Simulation summary

## Sr3InRhO6 (R-3c), Li on Sr's site
r²SCAN with HSE06 band edges results
remark: further charges may be stable
ZPL of the conduction-band-to-defect transition (initial charge state 0): 2.48 eV
structural relaxation energy after a defect of charge 0 captures an electron: 0.66 eV
mean phonon energy Eph for capture of an electron by the 0 charge state: 60 meV
S (Huang–Rhys, lower bound) for e⁻ capture at q = 0: 11.1
classical CC-diagram barrier to nonradiative electron trapping by a defect of charge 0: 1.25 eV
luminescence band maximum for radiative capture of an electron by the defect with charge 0: 1.82 eV

## carbon (Fd-3m, #227), Be on a lattice site adjacent to Ge on a lattice site
r2SCAN meta-GGA results
pair binding energy (Be_C (q = 0) + Ge_C (q = 0) → (Be_C–Ge_C) (q = 0), energy released on pairing): 2.97 eV
pair binding energy (Be_C (q = -1) + Ge_C (q = 0) → (Be_C–Ge_C) (q = -1), energy released on pairing): 0.63 eV
pair binding energy (Be_C (q = -2) + Ge_C (q = 0) → (Be_C–Ge_C) (q = -2), energy released on pairing): -1.34 eV

## Ba10Bi7Sb3O30 (P-1, #2), O-site F, atomic position 2i: 0.37, 0.57, 0.12
r²SCAN with HSE06 band edges results
remark: further charges may be stable
(+/-) CTL above the VBM: 0.92 eV
(+/-) CTL below the CBM: 0.53 eV

## CsTmS2 (R-3m, #166), Tm monovacancy
r²SCAN+rVV10 with HSE06 band edges results
remark: further charges may be stable; 4f levels left out
(3+/+) CTL above the VBM: 0.42 eV
(3+/+) CTL below the CBM: 2.58 eV
(2-/3-) CTL above the VBM: 1.56 eV
(2-/3-) CTL below the CBM: 1.45 eV

## o-hafnia (Pca21, #29), Hf-site Zr adjacent to an O monovacancy
r2SCAN meta-GGA results
pair binding energy (Zr_Hf (q = 0) + V_O (q = +2) → (Zr_Hf–V_O) (q = +2), energy released on pairing): 0.00 eV
pair binding energy (Zr_Hf (q = 0) + V_O (q = +1) → (Zr_Hf–V_O) (q = +1), energy released on pairing): 0.07 eV
pair binding energy (Zr_Hf (q = 0) + V_O (q = 0) → (Zr_Hf–V_O) (q = 0), energy released on pairing): 0.11 eV
pair binding energy (Zr_Hf (q = 0) + V_O (q = -1) → (Zr_Hf–V_O) (q = -1), energy released on pairing): 0.21 eV
pair binding energy (Zr_Hf (q = 0) + V_O (q = -2) → (Zr_Hf–V_O) (q = -2), energy released on pairing): 0.31 eV

## yttrium scandate (P63cm, #185), Sc-site Co
r²SCAN with HSE06 band edges results
(2+/+) CTL above the VBM: 0.68 eV
(2+/+) CTL below the CBM: 4.20 eV
(+/0) CTL above the VBM: 1.28 eV
(+/0) CTL below the CBM: 3.60 eV
(0/-) CTL above the VBM: 2.23 eV
(0/-) CTL below the CBM: 2.65 eV

## Sr3AlP3 (Cmce, #64), antisite P on the Al sublattice
r²SCAN+rVV10 with HSE06 band edges results
remark: further charges may be stable
ZPL of the conduction-band-to-defect transition (initial charge state +1): 0.91 eV
structural relaxation energy after a defect of charge +1 captures an electron: 0.62 eV
mean phonon energy Eph for capture of an electron by the +1 charge state: 21 meV
S (Huang–Rhys, lower bound) for e⁻ capture at q = +1: 29.8
classical CC-diagram barrier to nonradiative electron trapping by a defect of charge +1: 0.03 eV

## bcc molybdenum, vacancy-mediated Ti diffusion on the Mo sublattice
r2SCAN meta-GGA results
migration barrier in all three dimensions: 1.52 eV
highest transition-state energy among solute hops: 1.25 eV
activation energy for diffusion (Ea): 4.66 eV
E_f^vac: 3.07 eV
solute–vacancy binding energy Eb (Eb > 0 for attraction): -0.07 eV
experiment: Mo (phase not stated): activation energy of diffusion 205.2 kJ/mol (for Ti, 1373 to 1673 K)

## Sr3MnSn2O9 (P-3m1, #164), (10-12) facet, terminated by half a layer of O, with Sr3MnSn2O3 beneath
r²SCAN+U results
height of occupied surface states above the valence-band maximum (VBM): 0.25 eV
isotropic surface stress f (tensile positive): 0.7 N/m

## Ag2SnTeSe2 (Cmc21, #36), (110) facet, AgSnTeSe-terminated, with Ag beneath
r²SCAN+rVV10 results
E_surf: 0.38 J m⁻²

## LaNiGa2 (Cmmm), neutral Ni vacancy, Ni-rich
r2SCAN meta-GGA results
E_f (unrelaxed): 1.59 eV
total moment difference (final − initial): 0.0 μB

## TbAgPb (P63mc), dilute Al solute
r2SCAN meta-GGA results
remark: it replaces Pb; with a chemical potential of -0.69 eV for the replaced atom
enthalpy of solution from the pure element: -0.61 eV

## Sc2Mo3Si4 (Pnma, #62), (001) facet, Sc2Mo2-terminated, with Si beneath
r2SCAN meta-GGA results
E_surf: 2.40 J m⁻²

## indium gallium zinc oxide (R3m, #160), In-site Rh, in the growth limit that most favours this defect
r²SCAN with HSE06 band edges results
defect formation energy with EF halfway between the VBM and CBM: 0.15 eV

## hafnium tetraiodide (C2/c, #15), Hf monovacancy, in the growth limit that most favours this defect
r²SCAN+rVV10 with HSE06 band edges results
defect formation energy of the +2 charge state for EF at the valence band edge: 5.41 eV
defect formation energy of the +1 charge state for EF at the valence band edge: 5.58 eV
defect formation energy of the 0 charge state for EF at the valence band edge: 5.29 eV
defect formation energy of the -1 charge state for EF at the valence band edge: 6.49 eV
defect formation energy of the -2 charge state for EF at the valence band edge: 8.17 eV
defect formation energy of the -3 charge state for EF at the valence band edge: 11.07 eV

## inverse spinel nickel indium sulfide (Imma, #74), (110) facet, terminated by half a layer of In, with S beneath
r2SCAN meta-GGA results
empty surface state depth below EC: 0.81 eV
isotropic surface stress f (tensile positive): 1.6 N/m

## InP0.378As0.622 (F-43m), random alloy
r²SCAN+rVV10 results
ΔHf: -0.35 eV/atom

## Mn3BrCl7 (P3m1, #156)
r²SCAN+U+rVV10 results
μ_Mn: 4.08 μB
μ_Br: 0.07 μB

## Hf2GaN (R-3m, #166), (10-11) facet, terminated by half a layer of Ga, with Hf beneath
r2SCAN meta-GGA results
Ga surface-atom displacement along the outward normal, referenced to the slab center: -0.43 Å

## Rb2HgSnTe4 (I-42m, #121), (101) facet, terminated by half a layer of RbSn, with Te beneath, from the bulk band edges
r²SCAN+rVV10 results
ionization energy: 4.59 eV

## β-gallium(III) oxide, N_i migration, charge state +3
HSE06 hybrid DFT results
remark: this method missed its lab check
[0 1 0] migration barrier: 0.65 eV

## CeMg2Ni9 (R-3m), (0001) surface, ending in Mg over 3 Ni
r2SCAN meta-GGA results
work function φ: 3.29 eV

## Si, V migration by the interstitial mechanism, diamond-cubic, charge +2, unpaired electrons: 3
RPA+ on HSE06's orbitals results
migration energy for three-dimensional diffusion: 1.59 eV

## NaI3O8 (P-4, #81), O-site N, Wyckoff site 4h, x = 0.09, y = 0.73, z = 0.14, in equilibrium with the competing phases the compound would decompose into
r²SCAN with HSE06 band edges results
remark: further charges may be stable
defect formation energy with EF halfway between the VBM and CBM: 4.65 eV